DFT results

| Compound | Space group | Theory | Density of states at the Fermi energy including spin-orbit interaction [per eV per atom] | Cohesion energy calculated with SO coupling [eV per atom] |
|---|---|---|---|---|
| WFeP | Pnma | DFT-r2SCAN | 0.46 | 5.46 |